When a surface Si atom (bonded to 4 N; 3.6 Å below the adsorbate-free surface's top heavy atom) beside intact adsorbed Ti(NMe2)4 on amorphous Si3N4 with 4.3 NH2 and 4.3 NH per nm² (coverage 0.86 per nm²) is calculated with r2SCAN+rVV10 (remark: one small patch, and a learned potential made the glass; the surface is metastable, as it has a lower form; partly dissociated, with a bond stretched by over 18%; a bond of the surface opens), the shortest bond length Si-N is 1.73 Å and the longest bond length Si-N is 1.77 Å.